formula & case & theory & remark & log K for binding at 25 °C \\
\hline
the aqueous equilibrium [Au(CH3N5)(OH)(H2O)2]²⁺ + CH2N5⁻ ⇌ [Au(CH3N5)2(OH)2]⁺ + H2O & ligand, in any protonation state: 5-aminotetrazolate & PBE0-D3(BJ)/SMD//B3LYP-D4 with 12 explicit outer waters & the same calculation in ωB97M-V/SMD missed its lab check; the method's mean absolute error on like measurements is 3.3 log units & 11.5 \\
the aqueous equilibrium [Co(H2O)6]²⁺ + C8H4O4²⁻ ⇌ [Co(C8H4O4)(H2O)5] + H2O & ligand, in any protonation state: phthalate & ωB97M-V/C-PCM//B3LYP-D4 with no outer waters & the same calculation in ωB97M-V/SMD missed its lab check & 19.9 \\